Simulation summary

* single gas-phase pair of neutral O and Sr atoms, lowest-lying state found, unrestricted orbitals: scalar-relativistic ωB97M-V (remark: unlike r2SCAN's) net number of unpaired spins (0.35 Å apart) 0.00, net number of unpaired spins (0.5 Å apart) 0.00